Crystal	Space group	Method	Result	experimental value
AlLaNaO₆Ta	F4̄3m	DFT-PBEsol	crystal density 6.773 g/cm³; mean nearest-neighbour (NN) spacing 2.060 angstrom; unit cell dimension a 7.702 angstrom; average nearest-neighbor distance at the 6-coordinate Al site 1.884 angstrom	-
In	I4₁/amd	DFT-PBEsol	crystal density 7.282 g/cm³; mean nearest-neighbour (NN) spacing 3.025 angstrom; unit cell dimension a 5.853 angstrom; cell parameter along the c axis 3.057 angstrom; average nearest-neighbor distance at the 6-coordinate In site 3.035 angstrom	In (distorted ccp, I4/mmm): density 7.31 g/cm³